Calculated properties

We ran r2SCAN with hybrid band edges on amorphous Hf₀.₈Ti₀.₂O₁.₄₅N₀.₃₆ in contact with Ge (remark: a learned potential made the glass; this method failed its lab check) and found that its electron barrier is 1.521 eV and its hole barrier is 2.332 eV. We ran r2SCAN+rVV10 with HSE06 band edges on orthorhombic PdSe₂(001)/orthorhombic SrN₆(001) and found that its valence offset (film less substrate) is 2.77 eV. We ran DFT-r2SCAN on H-terminated diamond(001) with a PtBi₂ overlayer and found that its interface energy is 1.02 J/m². When I4/mcm Ta2Ni(211) on I4/mmm Ba2PbO4(001) is calculated with r2SCAN+rVV10 (remark: this method failed a lab check: work of separation), the work of separation is 3.11 J/m². We ran r2SCAN with HSE06 band edges on GaN(0001) with a TiCo₂ overlayer (remark: this method failed its lab check) and found that its electron barrier is 0.78 eV and its hole barrier is 2.38 eV. When the cubic ScAl₃(111)/hexagonal MoS₂(0001) interface is calculated with r2SCAN+rVV10 (remark: this method failed a lab check: work of separation), the work of separation is 0.44 J/m². When the cubic ScNiSb(110)/cubic Y₂Ti₂O₇(110) interface is calculated with r2SCAN+rVV10, the work of separation is 1.03 J/m², the shortest distance across is 1.92 Å and the interface dipole is 1.10 eV. We ran r2SCAN+rVV10 on Pt₃Sn(111)/rock salt-type NbC(110) (remark: this method failed its lab check) and found that its work of separation is 3.82 J/m², its work of adhesion (at most twice the metal's surface energy) is 3.42 J/m² and its contact angle is 0 degrees. We ran r2SCAN+rVV10 on bilayer CdPb2O2Cl2 and found that its work of separation is 0.354 J/m², its shear stiffness is 21.9 GPa/nm and its gap between the layers' outermost nuclei is 2.612 Å. When the cubic LaAlO₃(110)/monoclinic PbTi₃O₇(100) interface is calculated with r2SCAN+rVV10, the work of separation is 1.42 J/m², the shortest distance across is 1.79 Å and the interface dipole is 1.45 eV. When SiO₂(amorphous)/HfO₂(largely crystalline) with a layer of 75% La–25% Ac mixed oxide is calculated with r2SCAN with HSE06's opening (remark: a learned potential made the glass), the computed slab gap is 4.900 eV. When Ba0.5Ca0.5SnO3/Ca0.5Pb0.5SnO3 on LaInO3(001) is calculated with a dielectric-dependent hybrid + SOC, the hole barrier from the first layer into the second is -1.137 eV, the computed first layer's gap is 3.691 eV and the computed second layer's gap is 3.106 eV.